Simulation summary

Formula, Symmetry, Method, Formation energy [eV/atom]
H1 N2 O7 S5, P-1, r²SCAN+D4, -0.69
Co1 Cr1 Fe2 O6, R3, r²SCAN+U, -1.72
PbGd2Te4, P2/m, r²SCAN+rVV10, -1.28
Fe2In3Ga3S12, P63, r²SCAN, -0.66